First-principles data

Q: What does rev-vdW-DF2 give for SnZnO2 [P4mm, #99] (P = 3 GPa)?
A: The lattice constant a is 3.855 Å, the unit cell dimension c is 4.145 Å, the mass density is 5.824 g/cc, the average nearest-neighbor distance is 2.064 Å, the minimum distance from Zn to its nearest neighbors is 2.010 Å and the longest center-to-vertex distance in the Zn coordination polyhedron is 2.010 Å.

Q: What does SevenNet-0 (machine-learned potential) give for TaW2Si6 [Fmmm, #69] (remark: without LO-TO splitting)?
A: The top zone-centre optical mode is 344 cm^-1.

Q: What does GGA-PBE give for Co3W2P [P63/mmc, #194]?
A: The magnetic moment is 0.00 μ_B/atom.

Q: What does LDA give for SnMgN2 [P3m1, #156]?
A: The bulk modulus is 126 GPa.